At the PBE level, Hf4C3N in R-3m shows a V/N of 12.4 Å^3/atom. According to PBE, LuScTaNbO₈ in P2 (+4.5% biaxial strain in the (010) plane, other dimensions held) has a calculated E_gap of 3.14 eV. At the rev-vdW-DF2 level, Pt₂S₂SeTe in C2/m (-0.5% uniaxial strain along [010]) shows a V/N of 21.3 Å^3/atom. According to PBEsol, CoIr in R3̄m (remark: not the ground state) has a volumetric mass density of 16.80 g cm⁻³, a mean distance to the closest neighbouring atom of 2.566 Å, a lattice parameter a of 2.633 Å and a ⟨d⟩ from the Ir site to its 12 NNs of 2.599 Å. At the PBEsol level, In₂GaAlAs₄ in Pmm2 (-1.6% biaxial strain in the (100) plane) (remark: doubtful: the gap is so narrow that the bands may be inverted) shows a directionally averaged hole effective mass (harmonic mean) of 0.061 m_0. According to GW (G0W0 from PBE), TiO₂ in P3₂21 (+1.6% uniaxial strain along [1-100]) has a calculated Eg (direct) of 5.684 eV. Measurements on unstrained TiO2 (anatase, I41/amd) find a smallest direct gap of 3.5 eV. At the r2SCAN level, γ-CuBr in F4̄3m (+2% biaxial strain in the (111) plane) shows an average electron effective mass of 0.19 m_0. Experiment gives unstrained CuBr (cubic (Td), F-43m) an electron mass of 0.25 m_e (single crystal). According to PBEsol, Ti₄IrNi₃ in P4/mmm has a volumetric mass density of 8.606 g cm⁻³, a mean distance to the closest neighbouring atom of 2.580 Å, a lattice parameter a of 6.068 Å, a c of 2.933 Å and a ⟨d⟩ from the Ni site to its 14 NNs of 2.764 Å.